{"formula": "reaction Ta(CH3)3Cl2(g) + 5 AlI3(g) → Ta(s) + 3 Al(CH3)I2(g) + 2 AlClI2(g) + 5/2 I2(g)", "xc": "ωB97M-V with measured sublimation enthalpies", "remark": "this method missed its lab check", "reaction enthalpy at 298 K [eV]": 3.09}
{"formula": "the gas-phase dissociative electron attachment e⁻ + SiFI2 → SiI2 + F⁻", "xc": "r2SCAN-D4//ωB97X-D3(BJ)", "remark": "not checked against measurements", "thermochemical threshold energy at 0 K [eV]": 1.62}